Calculations on Sn2Cd3S2Te3 (C2/m) (in the unit cell of Sn2Ge3S2Te3) with DFT-PBEsol (remark: without LO-TO splitting) yield a top zone-centre optical mode of 201 1/cm.